gaseous GeMeF, name: fluoro(methyl)germanium | G0W0@ωB97X-D3(BJ)//ωB97X-D3(BJ) | ionization energy of occupied level 1, counted from the highest, degenerate levels grouped: 9.4 eV | ionization energy of occupied level 2, counted from the highest, degenerate levels grouped: 13.3 eV | ionization energy of occupied level 3, counted from the highest, degenerate levels grouped: 14.1 eV | ionization energy of occupied level 4, counted from the highest, degenerate levels grouped: 14.7 eV | ionization energy of occupied level 5, counted from the highest, degenerate levels grouped: 17.4 eV
Ir(111) with one fcc-bound O atom per four top-layer Ir atoms (2×2 periodicity), C atom (bonded to H and 2 C; one of 4 alike) of intact adsorbed benzotriazole, 0.98 nm⁻² coverage | RPBE ΔSCF on r2SCAN+rVV10 geometries (remark: not checked against measurements; a charge-transfer final state, so the main line may lie higher) | core-level C 1s binding-energy shift (relative to C bonded to H and 2 C in gaseous benzotriazole, a mean over 4 such atoms, after adding the adsorbate-free surface's work function): -0.66 eV
pristine InP(110), N atom (in C2H6N; bonded to 2 C, and to In of the surface) of the adsorbed product of the step Ti(NMe2)4 → Ti(NMe2)3* + NMe2*, 0.68 nm⁻² coverage | r2SCAN ΔSCF on r2SCAN+rVV10 geometries (remark: its lab check passed, but had no case like this; the product may have lower forms) | binding energy Eb of the nitrogen 1s level with respect to the vacuum level of the surface without adsorbates (calibrated to one measured line): 401.83 eV
a-GaZnO (Ga:Zn = 1:1), Zn atom (bonded to 4 O; 3.66 Å from the defect) at an O vacancy holding two H (charge +2; as one H on metal and a hydroxyl; the missing O was bonded to 1 Ga and 2 Zn; nearest metals Ga at 1.7 Å, Zn at 2.1 Å, Zn at 2.1 Å, Zn at 2.9 Å and Zn at 3.8 Å) | DFT-r2SCAN (remark: not checked against measurements; a learned potential made the glass; without the cell's charged background, about 0.2 eV higher per unit of positive charge; with the core hole its sign may differ) | initial-state Zn 1s core-level binding energy shift relative to the Zn average in the defect-free film: 0.19 eV | initial-state Zn 1s core-level binding energy shift relative to the same atom in the defect-free structure: 0.06 eV
hydroxylated α-Al2O3(0001) surface bearing 15.3 bridging OH per nm², reaction O-H* + O-Zr(NEtMe)3* → (O)2Zr(NEtMe)2* + HNEtMe (later ligand exchange; following O-H* + Zr(NEtMe)4 → O-Zr(NEtMe)3* + HNEtMe; the grafted Zr is bonded to one O and two OH of the surface), simulation box cross-sectional area: 1.37 nm2 | rev-vdW-DF2//r2SCAN+rVV10 (remark: r2SCAN+rVV10 missed its lab check on barriers) | activation energy Ea: 0.01 eV | reverse activation energy relative to the adsorbed products: 0.31 eV
wurtzite gallium(III) nitride, nearest-neighbor Mn_Ga–F_i pair, charge +2, spin 1/2, about Cs symmetry, nucleus: Ga with 4 N at 1.90 to 2.03 Å, 3.51 Å from the atom with the most spin | PBEsol on HSE06 geometries (remark: may be spin-contaminated) | nuclear quadrupole coupling constant (NQCC) of gallium-69: 57.1 MHz | atomic spin population (Voronoi partitioning): 0.000 electrons
amorphous phase of In-Ga-Zn-O with 1:3:2 cation stoichiometry, O atom (bonded to 2 Ga and 2 Zn; 3.47 Å from the defect) at an O vacancy holding one H (charge +1; as H on metal; the missing O was bonded to 2 Ga and 2 Zn; nearest metals Zn at 1.7 Å, Ga at 1.9 Å, Ga at 2.3 Å, Zn at 2.4 Å and Ga at 3.4 Å) | DFT-r2SCAN (remark: not checked against measurements; a learned potential made the glass; without the cell's charged background, about 0.2 eV higher per unit of positive charge; with the core hole its sign may differ) | initial-state O 1s core-level binding energy shift relative to the O average in the defect-free film: 0.20 eV | initial-state O 1s core-level binding energy shift relative to the same atom in the defect-free structure: -0.21 eV
a-InZnO (In:Zn = 2:1), O atom (bonded to 3 In at 2.06 to 2.16 Å), no defects, quench #5 | r2SCAN with semicore states (remark: such values missed their lab check; a learned potential made the glass) | ¹⁷O quadrupolar coupling constant C_Q: 5.20 MHz